Simulation summary

crystal & case & functional & remark & ΔE_stack w.r.t. AbbA BccB [meV per unit cell] & interlayer spacing d (between the facing atomic planes) [Å] & potential step ΔV (upper minus lower vacuum) [mV] \\
\hline
bilayer of GaSe-type GaInTe2 (Te-Ga-In-Te from the bottom) with its upper layer shifted 7/12 of the cell's long diagonal from AbbA AbbA stacking & sites lettered from the bottom, anions in capitals, AbbA BccB is at 1/3 & r²SCAN+rVV10 & not checked against measurements & 14.05 & 3.557 & -215.0 \\